DFT results

## orthorhombic LaYPtGe (lanthanum yttrium platinum germanide) [Amm2]
PET-MAD-S 1.6 (machine-learned potential) results
B_0: 73 GPa

## cubic TaNi5 intermetallic [F-43m]
SevenNet-0 (machine-learned potential) results
B_0: 217 GPa

## rhombohedral Mo3Co3Al2 intermetallic [R32]
HSE06 results
B_0: 223 GPa

## cubic RbKNaSb (rubidium potassium sodium antimonide) [F-43m]
LDA results
B_0: 20 GPa

## Al2B3P5 [Imm2]
PBEsol results
B_0: 120 GPa

## KNa2H2F [Amm2]
PBEsol results
B_0: 26 GPa

## orthorhombic Cd2HgZnTe2SeS [Pmm2]
SevenNet-l3i5 (machine-learned potential) results
B_0: 41 GPa

## tetragonal NaAgMgSiTe4 [I-4]
PET-OMat-S (machine-learned potential) results
B_0: 29 GPa